Simulation summary

Calculations on Zr2Se in P63/mmc with HSE06 yield a density of states within about 0.2 eV of the Fermi level of 0.414 states/eV per atom. Calculations on hexagonal Ga2Fe6B in P-62m with MS-B86bl yield a calculated band gap of 0.0 eV. Calculations on the (001) monoclinic Sn3Se4 surface in C2/m (t_film = 12.4 Å) with HSE06 yield a calculated band gap of 0.2 eV. With WC, we obtain for orthorhombic Pt3Ti3Ge2Si in Imm2 a hole mass (harmonic mean over directions) of 0.697 m_e. With BLYP, we obtain for a neutral Y vacancy in YTa2N4 in Cmcm (42-atom cell) a density of states within about 0.4 eV of the Fermi level of 0.087 states/eV per atom. With rMS-RPBEl, we obtain for a neutral missing silicon atom (VSi) (3-fold site) in trigonal Sc3Si5 in P31m (supercell of 24 atoms) a density of states within about 0.4 eV of the Fermi level of 0.376 states/eV per atom. Calculations on tetragonal MnMoTa2 in P4/mmm with r2SCAN yield a calculated band gap of 0.0 eV. Calculations on a neutral missing sulfur atom (VS) (site 1 of 7) in trigonal W3NbS7Te in P3m1 (36-site supercell, all Δμ = 0 relative to the elemental phases) with r2SCAN+SOC (remark: doubtful: it includes the strain energy of another functional's geometry) yield a formation energy of 3.5 eV. With HSE06, we obtain for orthorhombic Pb3SnSe2Te2 in Fmm2 a calculated band gap of 0.4 eV. With r2SCAN+rVV10, we obtain for a neutral molybdenum self-interstitial (Mo_{i}) in triclinic Mo3TaSe6Te2 in P1 (24-site supercell, all Δμ = 0 relative to the elemental phases) (remark: doubtful: the cells may differ in a second way, such as a distortion that only some of them made, so their differences needn't come from the stated change) a formation energy of 1.5 eV. Calculations on the (010) monoclinic TiZrThO6 surface in Cm (t_film = 7.8 Å) with HISS yield a calculated band gap of 5.9 eV. Calculations on a neutral missing phosphorus atom (VP) (site 2 of 3) in tetragonal ordered In0.2Al0.8P in I-4m2 (supercell of 50 atoms) with r2SCAN yield a mean outward shift of the defect site's first shell of neighbours of -0.190 Å and a largest shift of a host atom of 0.268 Å.